compound	symmetry	functional	remark	magnetic moment [μB per atom]
Cu(NO3)2	Pbca	r2SCAN+U	the magnetic order is undecided	0.00
Sc<sub>2</sub>Ga<sub>2</sub>Al<sub>5</sub>	P4/mmm	DFT-r2SCAN	-	0.00